With r2SCAN, we obtain for an unsaturated bond on Si coordinated by two Si atoms and one O atom close to where the HfO2/SiO2 film meets the Si(001) surface (model 2) (0.5 Å into the Si from interface 4, the lower (001) face of Si against SiO2, total charge 0, reaction: Si-H → H in one of that atom's back bonds) (remark: one path at one site in one model; the same calculation in HSE06 missed its lab check) a forward activation energy of 1.95 eV, a reverse barrier of 0.09 eV and a reaction energy of 1.87 eV.

Calculations on a Ge dangling bond with mixed back-bonding (two O, one Ge) near GeO2-covered Ge(001), model 2 (1.1 Å into the amorphous GeO2 from interface 1, total charge 0, reaction: Ge• + NH3 → Ge-NH2 + H) with r2SCAN (remark: one path at one site in one model; the bonds that change differ from those named; the released atom ends up bonded, not free; a carrier stays in the bands, so the reacting atoms have another charge; not checked against measurements) yield a forward activation energy of 1.52 eV, a reverse barrier of 1.05 eV and a reaction energy of 0.46 eV.

Calculations on an O vacancy near the interface of SiO2 on the polar faces of Al0.25Ga0.75N (1.4 Å into the amorphous SiO2 from interface 1, the metal face, (0001), of Al0.25Ga0.75N against SiO2, total charge +1, reaction: H in the O vacancy → the vacancy + H on a nearby anion) with r2SCAN (remark: one path at one site in one model; not checked against measurements) yield a forward activation energy of 2.90 eV.

With r2SCAN, we obtain for a gallium dangling bond back-bonded to three arsenic atoms near the interface of Al2O3 with the (110) surface of In0.5Ga0.5As (1.2 Å into the In0.5Ga0.5As from interface 1, the upper (110) face of In0.5Ga0.5As against Al2O3, total charge 0, reaction: Ga• + H2O → Ga-OH + H) (remark: one path at one site in one model; the released atom ends up bonded, not free; a carrier stays in the bands, so the reacting atoms have another charge; not checked against measurements) a forward activation energy of 0.28 eV, a reverse barrier of 1.07 eV and a reaction energy of -0.79 eV.

Calculations on a threefold-coordinated Ga atom with one dangling bond and three N neighbours, near the interface between SiO2 and the polar faces of GaN (0.7 Å into the GaN from interface 1, the Ga face, (0001), of GaN against SiO2, total charge 0, reaction: Ga• + H2S → Ga-SH + H) with RPBE (remark: one path at one site in one model; a route with other bond changes is lower; the released atom ends up bonded, not free; more than one step, with one saddle converged; not checked against measurements) yield a forward activation energy of 1.47 eV and a reverse barrier of 0.82 eV.

With HSE06, we obtain for a Si dangling bond (backed by three Si) near the interface of SiO2 on Si(001) (model 3) (0.8 Å into the Si from interface 2, total charge 0, reaction: Si• + H2O → Si-OH + H) (remark: one path at one site in one model; the bonds that change differ from those named; the released atom ends up bonded, not free; the reactants have a lower arrangement; not checked against measurements) a forward activation energy of 0.97 eV.

Calculations on a dangling bond of Si3≡Si• type near the Si(001)/Al2O3 interface (0.9 Å into the Si from interface 1, the upper (001) face of Si against Al2O3, total charge 0, reaction: Si-H → bare Si + H on a nearby anion) with HSE06 (remark: one path at one site in one model; this method missed its lab check) yield a forward activation energy of 0.68 eV.

With LC-ωPBE, we obtain for regular Si–O bond near the interface between amorphous SiO2 and amorphous Al2O3 on top of it (0.4 Å into the amorphous Al2O3 from interface 1, total charge 0, reaction: among the atoms of Si-O + a free H atom, a step that breaks Al-O, Al-O and Al-O and forms Al-O and O-H) (remark: one path at one site in one model; a more direct path may be much lower; not checked against measurements) a forward activation energy of 2.12 eV and a reverse barrier of 0.98 eV.